* IrMg<sub>3</sub> [P6<sub>3</sub>cm]: DFT-r2SCAN states at the Fermi level 0.34 per eV per atom